Computed values

## fluorinated β-Ga2O3(010), with 11.6 F per nm², ligand transfer F* + GaCl3 → Cl* + GaFCl2, which hands Cl to a top Ga atom (originally bonded to 3 F and 2 O), 1.37 nm² cell
transition-state theory on r²SCAN+rVV10 results
remark: this method missed its lab check on barriers; a higher saddle may lie on the way; a lower path may exist; the products lie above the transition state; the surface is metastable, as it has a lower form
log10 of the rate coefficient in s⁻¹ for crossing the activation barrier from the adsorbed state, 150 °C: 4.0
log10 of the rate coefficient in s⁻¹ for crossing the activation barrier from the adsorbed state, 250 °C: 5.7
log10 of the rate coefficient in s⁻¹ for crossing the activation barrier from the adsorbed state, 350 °C: 6.9

## methylated amorphous SiO2 (a model of SiOCH), with 2.8 Si-CH3 and 1.4 OH per nm², reaction O-H* + SiH3Cl → O-SiH3* + HCl, 1.45 nm² cell, gas at 10 Pa
transition-state theory on ωB97M-V//r²SCAN+rVV10 results
remark: r2SCAN+rVV10 missed its lab check on sticking probabilities; one patch of a glass that a learned potential made; the slab may have a lower form
activation energy for reaction out of the adsorbed state from the Arrhenius equation at 250 °C: 1.05 eV
log10 of the rate constant from the adsorbed state in s⁻¹ at 250 °C: 1.4
log10 of the reverse rate constant in s⁻¹ at 250 °C: 0.6
log10 of the reactive sticking coefficient at 250 °C: -10.4

## zirconium–rhenium neutral-atom pair in isolation, lowest electronic state found, relative to the separate atoms
scalar-relativistic r²SCAN results
remark: not checked against measurements
two-body interaction energy at 0.35 Å separation: 10091.6 eV
two-body interaction energy at 0.4 Å separation: 6929.8 eV
two-body interaction energy at 0.45 Å separation: 4862.9 eV
two-body interaction energy at 0.5 Å separation: 3431.3 eV
two-body interaction energy at 0.6 Å separation: 1811.7 eV
two-body interaction energy at 0.7 Å separation: 1034.6 eV

## wurtzite gallium nitride [P6$_{3}$mc, no. 186], W interstitial, charge +3, spin 1/2, about Cs symmetry, nucleus: Ga with 4 N at 1.91 to 2.02 Å, 2.91 Å from the atom with the most spin
HSE06 hybrid DFT results
remark: the isotropic part lacks core polarization
smallest-magnitude principal value of the ⁶⁹Ga hyperfine tensor: 18.1 MHz
middle principal value of A(⁶⁹Ga) by magnitude: 18.4 MHz
gallium-69 hyperfine parameter along the principal axis of strongest coupling: 20.5 MHz

## amorphous Si$_{3}$N$_{4}$ with surface densities of 4.3 NH$_{2}$ and 4.3 NH per nm², reaction [C5H9O2]* + HfCl4 → Cl* + [C5H9O2]HfCl3 at a full inhibitor layer of pivalic acid (bound by tBuCOOH + NH2* → C5H9O2* + NH3; 3.4 per nm²), less one molecule per cell,, 1.16 nm² cell, gas at 10 Pa
transition-state theory on optB88-vdW//r²SCAN+rVV10 results
remark: not checked against measurements; an unconfirmed saddle; its edge-sharing tetrahedra may be unusually reactive; one patch of a glass that a learned potential made; the slab has a lower form; with estimated vibrations
log₁₀ of the net reaction rate per surface site (s⁻¹) at 150 °C, side reactions ignored: -9.0
log₁₀ of the net reaction rate per surface site (s⁻¹) at 250 °C, side reactions ignored: -6.5
log₁₀ of the net reaction rate per surface site (s⁻¹) at 350 °C, side reactions ignored: -5.7

## indium–lead neutral-atom pair in isolation, lowest electronic state found, positive if the Pb end is positive
scalar-relativistic r²SCAN results
electric dipole moment at an internuclear distance of 0.9 Å: -6.34 D
electric dipole moment at an internuclear distance of 1 Å: -1.26 D
electric dipole moment at an internuclear distance of 1.1 Å: -0.05 D
electric dipole moment at an internuclear distance of 1.2 Å: -0.16 D
electric dipole moment at an internuclear distance of 1.3 Å: 0.18 D
electric dipole moment at an internuclear distance of 1.4 Å: 0.13 D

## clean Co(0001) surface, reaction Ru(tmm)(CO)3 → C7H5O3Ru* + H* (by C-H scission; Ru(tmm)(CO)3 = tricarbonyl(trimethylenemethane)ruthenium) at a full inhibitor layer of acetylacetone (enol) (bound by Hacac → C5H7O2* + ½ H2; 2.7 per nm²), less one molecule per cell,, 1.47 nm² cell
rev-vdW-DF2//r²SCAN+rVV10 results
remark: not checked against measurements; no path to this product was searched; the inhibitors move aside, over an unknown barrier
energy of the adsorbed products relative to the separated reactants: -2.09 eV

## V_O near the amorphous-Al$_{2}$O$_{3}$/SnO(001) interface, 2.7 Å into the SnO from interface 1, total charge +1, reaction: H in the O vacancy → the vacancy + H on a nearby anion
r²SCAN+rVV10 results
remark: one path at one site in one model; not checked against measurements
E$_{a}$ (forward): 1.61 eV
energy of the transition state relative to the final state: 0.48 eV
energy of reaction (final minus initial state): 1.13 eV

## the reaction CH2NC(CH3)NC* → CHNC(CH3)NC* + H* on Ni(111)
harmonic transition-state theory on rev-vdW-DF2 results
remark: this method missed its lab check on barriers
log10(k$_{f}$/s⁻¹) at 200 °C: 9.0
log10(k$_{f}$/s⁻¹) at 300 °C: 9.7
log10(k$_{f}$/s⁻¹) at 400 °C: 10.2
log10 of the reverse rate constant in s⁻¹ at 300 °C, per site at unit coverages: 7.4

## the reaction Al(CH3)F2* → Al(CH3)F* + F* on Mo(110)
harmonic transition-state theory on optB88-vdW//rev-vdW-DF2 results
remark: the same calculation in rev-vdW-DF2 missed its lab check on barriers
log10(k$_{f}$/s⁻¹) at 200 °C: 7.0
log10(k$_{f}$/s⁻¹) at 300 °C: 8.1
log10(k$_{f}$/s⁻¹) at 400 °C: 8.8
log10 of the reverse rate constant in s⁻¹ at 300 °C, per site at unit coverages: 11.9
log10 of the fraction of gas-phase collisions with the surface that lead to reaction at 300 °C: 0.0

## bare W(110), reaction C2H3O2* + H2O → AcOH + OH* at a full inhibitor layer of acetic acid (bound by AcOH → C2H3O2* + ½ H2; 7.4 per nm²), 1.48 nm² cell
rev-vdW-DF2//r²SCAN+rVV10 results
remark: r2SCAN+rVV10 missed its lab check on layers' densities and losses
energy of the adsorbed products relative to the separated reactants: 1.00 eV
energy of the separated products relative to the separated reactants: 0.99 eV
energy of the separated products relative to the separated reactants, with surface annealing: 0.55 eV
byproduct desorption energy, E$_{des}$: -0.01 eV

## freestanding HfO$_{2}$ membrane with (110) faces and 6 cation layers, derived from the tetragonal P42/nmc polymorph, indexed on a 3.6 × 3.6 × 5.2 Å cell, 2×1 cell, bare, held to its symmetry
one-shot HSE06 on r²SCAN+rVV10 orbitals and geometries results
remark: not checked against measurements
energy of the parent bulk crystal relative to the bulk monoclinic (P21/c) phase: 155.5 meV per cation